Simulation summary

| Crystal | Symmetry | System | Functional | Remark | Result |
|---|---|---|---|---|---|
| sapphire (Al₂O₃) | - | sodium incorporated on the aluminum sublattice, charge -2, atom: O with 3 Al at 1.77 to 1.87 Å and 1 Na at 2.04 Å, 2.0 Å from the defect | DFT-r2SCAN | - | Bader charge of O (ground state) -1.65 e; change in the Bader charge of O (from the perfect crystal) 0.03 e |
| alpha-quartz SiO2 | P3221 | P on Si's site next to interstitial H, charge 0 | DFT-r2SCAN | - | Bader charge of O (one atom 1.7 Å from the defect's centre) -1.58 e; Bader charge of O (mean over 2 atoms 1.8 Å from the defect's centre) -1.56 e; Bader charge of O (one atom 2.4 Å from the defect's centre) -1.57 e; Bader charge of Si (mean over 2 atoms 2.7 Å from the defect's centre) 3.23 e; Bader charge of O (one atom 2.7 Å from the defect's centre) -1.61 e; Bader charge of O (one atom 2.8 Å from the defect's centre) -1.61 e |
| hydroxyl-covered monoclinic HfO₂(001) with a bridging OH density of 7.6 × 10¹⁴ cm⁻² | - | surface O atom (bonded to 2 Hf; accepting an H bond from O; 0.3 Å below the surface's top heavy atom; one of 4 alike) | r2SCAN on r2SCAN+rVV10 geometries | - | Bader charge of O (ground state) -1.24 e; Bader charge of O (with the core hole, counting its charge) -0.74 e |
| bare MgO(100) | - | surface O atom (bonded to H and 5 Mg; donating 2 H bonds to O; 0.1 Å above the adsorbate-free surface's top heavy atom) beside reacted acetic acid (split into C2H3O2 (on Mg) and H (on O)), coverage 0.71 per nm² | r2SCAN on r2SCAN+rVV10 geometries | other products may be lower | Bader charge of O (ground state) -1.58 e; Bader charge of O (with the core hole, counting its charge) -0.95 e |